| Formula | Symmetry | Theory | Result |
|---|---|---|---|
| triclinic C8H19NO8 | P-1, no. 2 | r2SCAN+rVV10 shifted to the HSE06 gap | principal index of refraction at λ = 589 nm with vibration direction 38° from c 1.56; n(589 nm) at 33° from the b axis 1.59; refractive index at 589 nm in a direction 40° from the a axis 1.59 |
| triclinic Gd3CBr5 | P-1, no. 2 | r2SCAN+rVV10 shifted to the HSE06 gap | n(589 nm) at 21° from the b axis 2.42; principal index of refraction at λ = 589 nm with vibration direction 22° from c 2.58; refractive index at 589 nm in a direction 38° from the a axis 2.66 |
| monoclinic La2ScRhO6 | P21/c, no. 14 | r2SCAN shifted to the HSE06 gap | principal index of refraction at λ = 589 nm with vibration direction 48° from c 2.25; refractive index at 589 nm in a direction 13° from the a axis 2.26; refractive index at 589 nm for light polarized along b 2.27 |
| monoclinic YAlSe3 | Pm, no. 6 | r2SCAN+rVV10 shifted to the HSE06 gap | refractive index at 589 nm in a direction 25° from the a axis 2.49; principal index of refraction at λ = 589 nm with vibration direction 29° from c 2.63; refractive index at 589 nm for light polarized along b 2.70 |
| monoclinic K3Ba2PaS6 | C2/m, no. 12 | r2SCAN+rVV10 shifted to the HSE06 gap | refractive index at 589 nm normal to the ab plane 2.09; refractive index at 589 nm for light polarized along b 2.17; refractive index n along [100] at λ = 589 nm 2.17 |
| monoclinic MnCrF4 | P21/c, no. 14 | r2SCAN+U shifted to the HSE06 gap | refractive index at 589 nm in a direction 29° from the a axis 1.53; refractive index at 589 nm for light polarized along b 1.53; principal index of refraction at λ = 589 nm with vibration direction 48° from c 1.55 |
| triclinic ZnMo2O4 | P1, no. 1 | r2SCAN+U shifted to the HSE06 gap | principal index of refraction at λ = 589 nm with vibration direction 20° from c 2.36; refractive index at 589 nm in a direction 53° from the a axis 2.37; n(589 nm) at 34° from the b axis 2.39 |
| orthorhombic HgBeSe2 | Pna21, no. 33 | r2SCAN shifted to the HSE06 gap | refractive index n along [100] at λ = 589 nm 2.94; refractive index at 589 nm for light polarized along b 3.18; refractive index along the c axis at 589 nm 3.17 |